First-principles data

Crystal  Case  Theory  Remark  Change in ionisation energy from the bare film (from the bulk band edge, mean of both faces) [eV]
unsupported 8-cation-layer (111) slab cleaved from ferroelectric o-ZrO2 (Pca21)  polar axis [001], H2O-covered surfaces (4 H2O/46 Å² each)  one-shot HSE06 on r²SCAN+rVV10 orbitals and geometries  not checked against measurements; some molecules are loosely bound and turn easily; sensitive to the arrangement of H  -0.68
unsupported 8-cation-layer (110) slab cleaved from ferroelectric o-HfO2 (Pca21)  polar axis [001], HF-covered surfaces (1 HF/36 Å² each)  one-shot HSE06 on r²SCAN+rVV10 orbitals and geometries  not checked against measurements; sensitive to the arrangement of H  1.41
freestanding (010)-oriented monoclinic Hf0.5Zr0.5O2 (P21/c) thin film with a thickness of 6 cation layers  alternately stacked Hf and Zr planes, NH replacing O at a coverage of 1 per 27 Å² cell on each face  one-shot HSE06 on r²SCAN+rVV10 orbitals and geometries  not checked against measurements; sensitive to the arrangement of H  -1.12
free-standing brookite TiO2(001) slab with 6 cation layers  Miller indices referred to a 9.2 × 5.4 × 5.1 Å cell, 7 H2O adsorbed per 50 Å² surface cell on each side  one-shot HSE06 on r²SCAN+rVV10 orbitals and geometries  not checked against measurements; some molecules are loosely bound and turn easily; sensitive to the arrangement of H  -0.62